First-principles data

1. GdOCl (P4/nmm): PBEsol (remark: without LO-TO splitting) ω_max(Γ) 543 cm⁻¹
2. orthorhombic TaRh2Cu (Pmmm): PBEsol (remark: without LO-TO splitting) ω_max(Γ) 234 cm⁻¹
3. Sc2PdGa3 (P3m1): r2SCAN mass per unit volume 6.236 g/cm³, average nearest-neighbor distance ⟨d_NN⟩ 2.631 Å, length of lattice vector a 4.266 Å, c 6.851 Å, average nearest-neighbor distance at the 10-coordinate Pd site 2.804 Å
4. orthorhombic V2Cr2Mo (Amm2): PBEsol average volume per atom 12.6 A^3/atom
5. orthorhombic PdCuS2 (Pmna): LDA N(E) within ~0.2 eV of E_F 0.288 states/eV per atom
6. hexagonal SnZnO2 (P63mc): rVV10 m_e* 0.19 mₑ
7. tetragonal Na5CuO2Te (P4/mmm): PBEsol Debye temperature from elastic constants 277.6 K
8. tetragonal CdFeSn (P4/nmm): LDA N(E) within ~0.4 eV of E_F 0.951 states/eV per atom, maximum site-projected spin moment 2.546 μB
9. rhombohedral Al2CO (aluminum monoxycarbide) (R-3m), (10-10) plane strained biaxially by +0.75%: TASK theoretical smallest valence-to-conduction band gap at the same k-point 2.106 eV
10. Cd2PbSe2S2 (Fmm2): LAK formation energy from the elements -0.54 eV atom⁻¹
11. tetragonal Ag2GaAlSe4 (I-4): r2SCAN (remark: without LO-TO splitting) ω_max(Γ) 348 cm⁻¹
12. hexagonal FeGa2Si (P63/mmc), in the FeAl2Si lattice: r2SCAN N(E) within ~0.2 eV of E_F 0.345 states/eV per atom